According to LDA, a two-dimensional (2D) nanosheet of WS₂ has an electron affinity χ of 4.0 eV.
According to LDA, the (001) face of CsI₃ (space group Pnma, no. 62) (10.1 Å film) has an electron affinity χ of 4.2 eV.
At the optB88-vdW level, a two-dimensional (2D) nanosheet of Al₂InGaTeSe₃ (space group Cm, no. 8) (2 layers) (remark: doubtful) shows an electron affinity χ of 4.5 eV.
At the PBE0@PBE level, the (110) face of SiO₂ (space group I4̄, no. 82) (18.8 Å film) shows an electron affinity χ of 3.5 eV. Experimentally, SiO2 (amorphous) has an electron affinity of 0.9 eV (300 K, approximate).